formula  system  method  remark  ¹⁷O quadrupolar coupling constant C_Q [MHz]  EFG asymmetry parameter η
amorphous InGaZnO4 (a-InGaZnO4)  O atom (bonded to 1 In, 2 Ga and 1 Zn; 3.18 Å from the defect) at an O vacancy holding one H (charge -1; as H on metal; the missing O was bonded to 2 In and 1 Zn; nearest metals In at 2.0 Å, In at 2.1 Å, Zn at 2.4 Å, Ga at 2.8 Å and Ga at 2.9 Å)  r2SCAN  such values missed their lab check; a learned potential made the glass; metals trap two of the electrons, and in HSE06 such forms are almost never as stable as charge +1  -2.78  0.70